First-principles data

Task: estimate the DFT-r2SCAN result for Al_Ga-F complex near the a-HfO<sub>2</sub>/a-InGaZnO<sub>4</sub> interface (6.4 Å deep in a-InGaZnO<sub>4</sub>, measured from interface 1) (remark: one site in one model; shallow levels aren't counted).
Answer: equilibrium charge state over the entire bandgap of amorphous InGaZnO<sub>4</sub> -1 e

Task: estimate the DFT-HSE06 result for silicon on the gallium site near the interface of a-SiO<sub>2</sub> on a-InGaZnO<sub>4</sub> (3.0 Å from interface 2 in a-InGaZnO<sub>4</sub>, coordinated by 4 O) (remark: one site in one model; shallow levels aren't counted).
Answer: equilibrium charge state over the entire bandgap of amorphous InGaZnO<sub>4</sub> 1 e